First-principles data

Co2 Ge1 in Fm-3m, no. 225 by HSE06 → density of states within about 0.4 eV of the Fermi level 0.626 states/eV per atom
Mg2Sc2Cu in I4/mmm by r2SCAN+rVV10 → density of states within about 0.4 eV of the Fermi level 0.775 states/eV per atom
Fe1 Ga2 Mn1 in P4/mmm, no. 123 by PBEsol → density of states within about 0.4 eV of the Fermi level 0.724 states/eV per atom, spin polarisation near the Fermi level -53.22 %, largest spin moment on one atom 2.467 μB
Au2 In1 Y3 in P4/mmm, no. 123 by HSEsol → density of states within about 0.4 eV of the Fermi level 0.470 states/eV per atom
Al1 C1 Mo3 N1 in P-3m1, no. 164, in the unit cell of Ti$_3$AlCN by SCAN+rVV10 → density of states within about 0.4 eV of the Fermi level 0.758 states/eV per atom
Ba2Ga3Si in P6/mmm, -3% biaxial strain in the (11-20) plane by rSCAN → density of states within about 0.4 eV of the Fermi level 0.441 states/eV per atom
Sc6In4AlGa in I4/mmm by rMS-RPBEl → density of states within about 0.4 eV of the Fermi level 0.816 states/eV per atom
Nb1 Ru5 in Cmmm, no. 65 by BEEF-vdW → density of states within about 0.4 eV of the Fermi level 1.119 states/eV per atom
Ca2 Fe1 N1 Pt1 in P4/mmm, no. 123 by PBEsol → density of states within about 0.4 eV of the Fermi level 0.711 states/eV per atom, spin polarisation near the Fermi level -41.15 %, largest spin moment on one atom 0.889 μB
Sc2AlGa in Amm2 by SG4 → density of states within about 0.4 eV of the Fermi level 0.925 states/eV per atom
Mo1 N2 Ru1 Ti1 V1 in C2, no. 5 by r²SCAN → density of states within about 0.4 eV of the Fermi level 0.588 states/eV per atom, highest zone-centre vibration of the computed cell 677.4 cm⁻¹, energy of mixing from Ti2MoRuN2 and V2MoRuN2 in the Imm2 structure -6.185 meV/atom
SrAuSb in Amm2 by r²SCAN → density of states within about 0.4 eV of the Fermi level 0.213 states/eV per atom
Al1 Au2 Cu9 in P-3m1, no. 164 by PBEsol → density of states within about 0.4 eV of the Fermi level 0.310 states/eV per atom, shear modulus (Hill average) 47.50 GPa, Young's modulus (Hill average) 130.0 GPa, highest zone-centre vibration of the computed cell 298.3 cm⁻¹, energy of mixing from AuCu3 and AlCu3 in the Pm-3m structure 16.63 meV/atom, Poisson's ratio (Hill average) 0.368
Mg1 Ti2 in C2/m, no. 12 by MS-B86bl (remark: doubtful: the average over energy may be far from the value at the Fermi level itself, and can even change the other way) → density of states within about 0.4 eV of the Fermi level 0.738 states/eV per atom
N3 Y2 Zr1 in C2/m, no. 12 by PBEsol → density of states within about 0.4 eV of the Fermi level 0.188 states/eV per atom
B6Si in R-3m by vdW-DF-C09 → density of states within about 0.4 eV of the Fermi level 0.152 states/eV per atom
C1 Ge1 Pb2 in P3m1, no. 156 by r2SCAN+SOC → density of states within about 0.4 eV of the Fermi level 0.256 states/eV per atom
Gd2 In1 in P6$_3$/mmc, no. 194 by r²SCAN → density of states within about 0.4 eV of the Fermi level 0.907 states/eV per atom, spin polarisation near the Fermi level 34.24 %, largest spin moment on one atom 7.096 μB
Pb1 Sn3 in Pm-3m, no. 221 by PBEsol (remark: doubtful) → density of states within about 0.4 eV of the Fermi level 0.471 states/eV per atom
Au5 Cr1 in Pmmm, no. 47 by WC → density of states within about 0.4 eV of the Fermi level 0.365 states/eV per atom, largest spin moment on one atom 3.905 μB
Al1 Co2 Fe8 Sn1 in I4/mmm, no. 139 by r2SCAN+rVV10 → density of states within about 0.4 eV of the Fermi level 0.651 states/eV per atom, spin polarisation near the Fermi level -52.14 %, largest spin moment on one atom 2.931 μB
Mo2 N3 V1 in R32, no. 155 by HSE06 → density of states within about 0.4 eV of the Fermi level 0.407 states/eV per atom
AuAg2Sn in C2/m by LDA → density of states within about 0.4 eV of the Fermi level 0.310 states/eV per atom
Bi1 Mn1 Rh1 in F-43m, no. 216 by HSE06 → density of states within about 0.4 eV of the Fermi level 0.533 states/eV per atom, spin polarisation near the Fermi level -5.34 %, largest spin moment on one atom 4.432 μB